Computed values

formula, symmetry, system, theory, remark, result
elementary step *RuCl → *Ru + *Cl on Ru(0001), -, -, rev-vdW-DF2, -, "r(Ru···Cl) of the scissile bond in the transition structure 2.69 Å; absolute value of the transition-state imaginary frequency, frozen slab 46 1/cm; Q_ads^TS (Bader, net) -0.40 e; ΔE_ZPE‡ for the forward reaction -0.01 eV"
gaseous Zn(CF3)2, -, name: bis(trifluoromethyl)zinc, ωB97M-V//ωB97X-D3(BJ), -, F 2p contribution to the orbital from which the electron is removed in vertical ionisation 43 %; C 2p contribution to the orbital from which the electron is removed in vertical ionisation 29 %; C 2s contribution to the orbital from which the electron is removed in vertical ionisation 20 %; vacated-MO fraction outside the free atoms' occupied AO shells (vertical ionization) 8 %; hole-orbital RMS radius (vertical ionisation) 2.3 Å
elementary step CH3NC* + * → CH2NC* + H* on Ir(111), -, -, rev-vdW-DF2, -, "r(C···H) of the scissile bond in the transition structure 1.76 Å; absolute value of the transition-state imaginary frequency, frozen slab 493 1/cm; Q_ads^TS (Bader, net) -0.37 e; ΔE_ZPE‡ for the forward reaction -0.17 eV"
decomposition of adsorbed SiCl2OC(CH3)(CHC(CH3)(O)) to adsorbed acetylacetonate and adsorbed SiCl2 on the silicon-terminated (011) surface of PtSi (indexed with b < a < c), -, acac: acetylacetonate, optB88-vdW//rev-vdW-DF2, "the same calculation in rev-vdW-DF2 missed its lab check; the barrier may be far too high, as the path may not begin at the reactant's lowest pose", activation energy from the adsorbed reactant 1.57 eV
a regular Zn-O bond near the interface of amorphous HfO2 on amorphous InGa3Zn2O8, -, "0.2 Å into the amorphous InGa3Zn2O8 from interface 2, total charge 0, reaction: Zn-O + H2 → Zn-H + H-O", r2SCAN+rVV10 + transition-state theory with a kT/h prefactor, one path at one site in one model; not checked against measurements, decadic logarithm of the ZPVE-corrected rate constant of the reverse reaction in s⁻¹ at 125 °C 5.3; decadic logarithm of the ZPVE-corrected rate constant of the reverse reaction in s⁻¹ at 400 °C 8.6
short-circuited TiC(111)/GaN(0001)/TiC(111) capacitor with a wurtzite film and Ti-terminated electrodes, -, "MFM stack with abrupt interfaces, single-domain FE of 8 cation layers, rock-salt-phase TiC strained to the FE lattice", PBEsol on r2SCAN+rVV10 geometries, "not checked against measurements; a band edge is near the Fermi level in r2SCAN+rVV10, so carriers may spill into the film", internal electric field along the film normal (positive along the polarization) 4.4 MV/cm
Ga1 In1 O4 Zn1, R3m, "point defect N_O, ordered cell, site: O, coordination: 3 Ga + 1 Zn, charge: 0, unpaired electrons: 1, defect conc.: 1E+20 cm-3, directional avg.", HSE06 (partly with r2SCAN force constants) + T-matrix and Boltzmann transport, "the same calculation in r2SCAN missed its lab check; leaves out scattering by the defect's spin or reorientation; the real, disordered material conducts heat much less well", "κ_L (300 K, defect mass perturbation only) 25.4 W/m-K; lattice thermal conductivity κ_L at 300 K including only the force-constant perturbation of the defect 25.0 W/m-K"
an isolated pair of neutral S and Sn atoms, -, "lowest electronic state found, classical scattering by the repulsive part of the potential, by centre-of-mass energy", scalar-relativistic LDA, not checked against measurements, diffusion cross section at 100 eV 4.07 Å²; diffusion cross section at 300 eV 2.46 Å²; diffusion cross section at 1000 eV 1.30 Å²; diffusion cross section at 3000 eV 0.628 Å²
Nb1 Ni1 Si1, Pnma, "relaxed using the r2SCAN functional, b the shortest axis and c the longest", r2SCAN + SOC + Boltzmann transport with a constant mean free path, the same calculation in r2SCAN missed its lab check, "295 K Hall concentration (unsigned, from the mean Hall coefficient) 3.94 ×10²² cm⁻³; μ_H(295 K) per nm of mean free path 0.873 cm2/V·s"
gaseous SiS2, -, name: silicon disulfide, binary-encounter-Bethe (BEB) theory on Hartree-Fock orbitals with an ωB97M-V threshold, not checked against measurements, total electron impact ionisation cross-section at 12 eV 0.558 Å²; total electron impact ionisation cross-section at 15 eV 2.32 Å²; total electron impact ionisation cross-section at 20 eV 5.00 Å²; total electron impact ionisation cross-section at 30 eV 8.06 Å²; total electron impact ionisation cross-section at 50 eV 10.0 Å²; total electron impact ionisation cross-section at 70 eV 10.0 Å²
TS of the protolysis MoO2Br2(g) + HCOOH(g) → MoO2(HCOO)Br(g) + HBr(g), -, on the singlet potential energy surface, ωB97X-D3(BJ), -, forming H–Br bond length 1.49 Å; Mayer bond order (MBO) of the H–Br bond being formed 0.80
aqueous [Zr(CHO2)(OH)3(H2O)2], -, "distorted octahedral, singlet, ligand bound by 1 carboxyl O; ligand, in any protonation state: formate", ωB97M-V/SMD//B3LYP-D4 with no outer waters, -, "E(HOMO) -10.638 eV; LUMO energy level (E_LUMO, potentially a diffuse state) 0.646 eV; continuum solvation energy -146.5 kJ mol⁻¹; total dipole μ_tot 8.60 D"
F-43m SiGe containing 7.3×10²⁰ cm⁻³ of Sn_Ge defects (3.12% of Ge sites), -, "ordered alloy, periodic dopants in charge state q = 0, undoped lattice parameters from r2SCAN", r2SCAN, not checked against measurements, ⟨Δa/a⟩ expected on full cell relaxation 0.259 %; relative change in lattice parameter per unit dopant concentration 3.54 Å³; theoretical lattice-strain contribution to the doping-induced band gap change 0.012 eV
"Si(111), with one H on each top Si atom", -, "etch step (*Si)3Si• + COF2(g) → (*Si)3SiF + COF(g) (the dangling bond taking F from COF2), 1.15 nm² cell", RPBE//r2SCAN+rVV10, r2SCAN+rVV10 missed its lab check on barriers; a lower path may exist; semilocal DFT tends to lower or remove radicals' barriers, "activation energy from the adsorbed state 1.01 eV; ΔE_TS vs. isolated reactants 1.09 eV; activation energy of the reverse reaction starting from the adsorbed products 1.51 eV; overall activation energy (maximum energy rise from any state to any later state, desorption included) 1.09 eV"
"Cl atom transfer from adsorbed SiH2Cl2 to the Si-terminated NiSi2(111) surface, leaving SiH2Cl*", -, -, r2SCAN+rVV10//rev-vdW-DF2, the same calculation in rev-vdW-DF2 missed its lab check, activation energy from the adsorbed reactant 0.68 eV; transition-state energy relative to the gas-phase reactant 0.31 eV
"hydroxylated wurtzite ZnO(0001), with 5.6 bridging OH per nm²", -, "surface Zn atom (bonded to 5 O; 1.0 Å below the adsorbate-free surface's top heavy atom; one of 2 alike) beside the adsorbed product of the step OH* + aniline → NHPh* + H2O, coverage 0.92 per nm²", PBEsol ΔSCF on r2SCAN+rVV10 geometries, "the slab has an unscreened polarization field; the slab's own field lowers the top's lines by roughly 0.2 eV against the substrate's; its calibration, in a metal, may not carry over; the product may have lower forms", Zn 2p3/2 core-electron binding energy (CEBE) from the adsorbate-free substrate's vacuum level on a scale anchored to one measured line 1024.09 eV
"TiN(111) with a monolayer of O occupying the next N sites and an H:O ratio of 1:3 in that layer, versus amorphous HfO2 with 6.7 OH per nm²", -, "initial uptake of MoO2Cl2 after the inhibitor butanethiol (100 Pa; a layer with a one-molecule gap in each cell wherever it stays), precursor pressure at the surface 10 Pa", transition-state theory on optB88-vdW//r2SCAN+rVV10 (no better than guessing on published processes), "r2SCAN+rVV10 missed its lab check on sticking probabilities; first steps on ideal surfaces, not a film's selectivity; one patch of a glass that a learned potential made; the limits are for a further step that takes 1 s or no time; this approach missed its lab check on selectivity; uptake on oxidised TiN is rough", "lower-bound log₁₀ uptake-rate ratio, oxidised TiN/HfO2, at 250 °C -1.1; upper limit of lg(R_TiN,ox/R_HfO2) at T = 250 °C 0.1"
bare W(110), -, "(dimethylamino)trimethylsilane adsorbed, 1.13 nm² cell", optB88-vdW//r2SCAN+rVV10, not checked against measurements, "adsorption energy for molecular (undissociated) adsorption, negative if favorable -1.14 eV"
gas-phase dissociation Sr(C5Me5) → Sr + C5Me5, -, -, ωB97M-V//ωB97X-D3(BJ), not checked against measurements, "bond strength (BDE, 0 K) 2.45 eV"
gaseous SeH(OEt), -, name: ethoxohydridoselenium, ωB97X-D3(BJ), -, q_Hirshfeld(Se) 0.09 e; Hirshfeld charge of the monatomic H ligand on the Se center 0.04 e; Hirshfeld charge on the ethoxy ligand -0.12 e
reaction Co(iPr-dad)2(g) + 37/2 AlH(CH3)2(g) → CoAl(s) + 35/2 AlH2(CH3)(g) + 21/2 CH3CCH(g) + 4 HCN(g) + 14 H2(g), -, "iPr-dad: 1,4-diisopropyl-1,4-diazabutadiene", ωB97M(2) with measured sublimation enthalpies and rev-vdW-DF2's formation energy of the solid, the same calculation in ωB97M-V missed its lab check, Δ_rH(298 K) 36.76 eV
an O vacancy near the interface of amorphous HfO2 on amorphous In3GaZn2O8, -, 0.0 Å into the amorphous HfO2 from interface 2, TASK, one site in one model; one charge is only metastable; includes a wider rearrangement of the stack; a lower structure may be missing; the same calculation in HSE06 missed its lab check, +2/0 trap level above the valence band edge of amorphous In3GaZn2O8 2.48 eV
glassy Hf2Si2O5N2, -, "reaction Si-O + H2O → Si-OH + H-O of one molecule with one Si-O bond, product of attack on Si bonded to 4 O at one representative 1.59 Å bond, leaving O bonded to 1 Si and 1 Hf, 129° bond angle at that O", r2SCAN+rVV10, a learned potential made the glass; other bonds change too; the attacked bond doesn't fully break, Si(attacked)–O(leaving) distance 1.76 Å; Si···O separation of the attacked centre and the guest molecule's O 1.76 Å; distance between the attacking molecule's oxygen and the transferring hydrogen 3.10 Å; interatomic distance between the departing O and the migrating H 0.97 Å
TiF4 adsorbed on a β-Si3N4(0001) surface terminated with 6.0 NH2 nm⁻² and 6.0 NH nm⁻², -, "adsorbed as the whole molecule, 0.67 per square nanometre", r2SCAN+rVV10, -, adsorption-induced deformation energy of the surface 0.47 eV; energy cost of distorting the adsorbate from its free geometry to its adsorbed geometry 1.14 eV; interaction energy of the strained adsorbate and surface in the distortion/interaction analysis -2.87 eV; nonlocal dispersion contribution to the adsorption energy -0.27 eV; ΔZPE_ads 0.03 eV; ω_max of the adsorbate (harmonic) 760 1/cm